{"compound": "monoclinic ZrO2", "space_group": "P2_1/c, #14", "system": "Al-Al pair (Al_Zr–Al_Zr), charge 0, atom: O with 1 O at 1.48 Å, 1 Al at 1.87 Å and 1 Zr at 2.38 Å, 1.9 Å from the defect", "method": "r²SCAN ΔSCF", "remark": "such values missed their lab check", "O 1s core-level shift relative to the same site in the perfect crystal [eV]": 2.05, "O 1s core-level binding energy shift relative to the average over O sites in the perfect crystal [eV]": 2.27, "O 1s BE shift due to initial-state effects, relative to the same lattice site in the pristine bulk [eV]": 1.74, "final-state relaxation contribution to the O 1s BE shift from the perfect-lattice value at the same site [eV]": 0.31}
{"compound": "amorphous ternary oxide containing gallium and zinc in a mole ratio of 1 to 2", "system": "O atom (of a hydroxyl; neighbours Zn at 2.05 Å (which has 4 O), Ga at 2.19 Å (5 O), Zn at 2.19 Å (5 O); H at 0.968 Å; 0.97 Å from the defect) at interstitial H (charge -1; as a hydroxyl; nearest metals Zn at 2.5 Å, Zn at 2.6 Å, Ga at 2.7 Å, Zn at 2.7 Å and Ga at 2.7 Å)", "method": "r²SCAN ΔSCF", "remark": "a learned potential made the glass; metals trap two of the electrons, and in HSE06 such forms are almost never as stable as charge +1; includes a lasting rearrangement of the glass; without the cell's charged background, about 0.2 eV higher per unit of positive charge", "ΔE_B(O 1s) with respect to the pristine-film O average [eV]": 1.34}
{"compound": "clean Cu2O(111) surface", "system": "O atom (in C4H10AlO; bonded to C and Al) of reacted AlMe2(OiPr) (split into C4H10AlO (on Cu and O) and CH3 (on O)), coverage 0.81 × 10¹⁴ cm⁻²", "method": "HSE06 ΔSCF on r²SCAN+rVV10 geometries", "remark": "not checked against measurements; another termination may be more stable; the surface is metastable, as it has a lower form; includes a rearrangement of the slab; other products may be lower", "O 1s binding energy shift relative to O bonded to C and Al in gas-phase AlMe2(OiPr) [eV]": -0.64}
{"compound": "fluorinated wurtzite ZnO(10-10) slab, 11.9 F per nm²", "system": "O atom (bonded to H and C, and to Zn of the surface; donating an H bond to O) of intact adsorbed EtOH, coverage 0.75 × 10¹⁴ cm⁻²", "method": "HSE06 ΔSCF on r²SCAN+rVV10 geometries", "remark": "not checked against measurements; the surface is metastable, as it has a lower form", "O 1s core-level shift relative to O bonded to H and C in gaseous EtOH [eV]": 0.08}
{"compound": "Hf0.5Zr0.5O2/SiO2 gate stack on Si(001)", "system": "O atom (bonded to 1 Si at 1.63 Å, 1 Hf at 2.07 Å and 1 Zr at 2.29 Å; 2.3 Å from the defect's centre; 0.3 Å into the amorphous SiO2 from the SiO2/Hf0.5Zr0.5O2 interface nearest the channel's lower face) at an O vacancy (charge 0; 0.1 Å into the amorphous SiO2 from the SiO2/Hf0.5Zr0.5O2 interface nearest the channel's lower face) in a stack", "method": "HSE06 ΔSCF", "remark": "atoms' shifts narrowly missed their lab check; one small model of the interface", "O 1s core-level shift relative to the same atom in the defect-free structure [eV]": 0.09}
{"compound": "AlAs", "system": "vacancy-O pair (v_Al–O_As), charge -2, atom: O with 3 Al at 1.91 Å, part of the defect", "method": "r²SCAN ΔSCF", "remark": "such values missed their lab check; one k-point can split like atoms by about 0.3 eV", "O 1s core-level shift with respect to O_As in the +1 charge state [eV]": -0.82, "initial-state term of ΔE_B(O 1s) (reference: O on the As site, defect charge +1) [eV]": -0.92, "final-state relaxation contribution to the O 1s BE shift (reference: O on the As sublattice at charge +1) [eV]": 0.10}
{"compound": "ordered Hf0.5Zr0.5O2", "space_group": "Pc, #7", "system": "Si-Mg pair (Si_Hf–Mg_Hf), polar orthorhombic phase, Hf and Zr in alternate (001) planes, charge -2, atom: O with 1 Si at 1.69 Å, 2 Zr at 2.15 to 2.33 Å and 1 Mg at 2.19 Å, 1.7 Å from the defect", "method": "HSE06 ΔSCF on r²SCAN geometries", "remark": "such values missed their lab check", "O 1s core-level shift relative to the same site in the perfect crystal [eV]": 1.08, "O 1s core-level binding energy shift relative to the average over O sites in the perfect crystal [eV]": 0.84}
{"compound": "non-crystalline Al2O3 layer over a non-crystalline InGaZnO4 underlayer", "system": "O atom (bonded to 3 Al at 1.77 to 1.98 Å; 2.1 Å from the defect's centre; 4.7 Å into the amorphous Al2O3 from the interface) at an O vacancy (charge +2; 4.3 Å into the amorphous Al2O3 from the interface) in a stack", "method": "PBEsol ΔSCF on HSE06 geometries", "remark": "atoms' shifts narrowly missed their lab check; one small model of the interface; includes a wider rearrangement of the stack", "O 1s core-level shift relative to the same atom in the defect-free structure [eV]": 1.24, "O 1s initial-state shift referenced to the same atom without the defect [eV]": 1.46, "final-state (screening) contribution to the O 1s binding energy shift relative to the same atom in the defect-free structure [eV]": -0.22}
{"compound": "pristine β-Ga2O3(010)", "system": "O atom (bonded to H and C; donating an H bond to O) of intact adsorbed HCOOH, coverage 0.73 × 10¹⁴ cm⁻²", "method": "r²SCAN ΔSCF on r²SCAN+rVV10 geometries", "remark": "not checked against measurements; the surface is metastable, as it has a lower form; at best metastable, as a reacted form is lower; a bond of the surface opens", "change in oxygen 1s binding energy from that of oxygen bonded to hydrogen and carbon in HCOOH vapor [eV]": -2.96, "ΔE_IS(O 1s) relative to O bonded to H and C in gaseous HCOOH [eV]": -1.18, "final-state screening contribution to the O 1s XPS shift with respect to O bonded to H and C in gas-phase HCOOH [eV]": -1.78}
{"compound": "Mo(110)-(2×1)-O (θ = 1/2, 3-fold hollow sites)", "system": "O atom (in C11H19O2; bonded to C, and to 2 Mo of the surface; one of 2 alike) of reacted 2,2,6,6-tetramethyl-3,5-heptanedione (enol) (split into C11H19O2 (on Mo) and H (on O)), coverage 0.55 × 10¹⁴ cm⁻²", "method": "PBEsol ΔSCF on r²SCAN+rVV10 geometries", "remark": "not checked against measurements; other products may be lower", "core-level O 1s binding-energy shift (relative to O bonded to C in gaseous Hthd, after adding the adsorbate-free surface's work function) [eV]": 0.37}
{"compound": "monoclinic HfO2(001) on amorphous SiO2", "system": "O atom (bonded to 2 Si at 1.61 to 1.62 Å with an angle of 129°; 4.8 Å from the defect's centre; 6.1 Å into the amorphous SiO2 from the other interface) at interstitial H (charge -1; 5.2 Å into the amorphous SiO2 from the interface) in a stack", "method": "HSE06 ΔSCF", "remark": "atoms' shifts narrowly missed their lab check; one small model of the interface; includes this model's interface dipole", "shift in the oxygen 1s binding energy from its average in the interior of the monoclinic HfO2 in the structure without the defect [eV]": 1.08}
{"compound": "SiO2-covered Si(001) strained by 1.5% in biaxial compression", "system": "added O atom (bonded to 2 Si at 1.61 to 1.62 Å with an angle of 157°; 4.1 Å into the amorphous SiO2 from the interface) at interstitial O (charge -1; spin moment 1 μB; 4.1 Å into the amorphous SiO2 from the interface) in a stack", "method": "PBEsol ΔSCF on HSE06 geometries", "remark": "atoms' shifts narrowly missed their lab check; one small model of the interface; the mean of any spin-split line; includes a wider rearrangement of the stack; atoms move off their sites; a lower structure may be missing; not converged with the cell's size", "O 1s CLS vs. mean BE inside defect-free a-SiO2 [eV]": -0.51}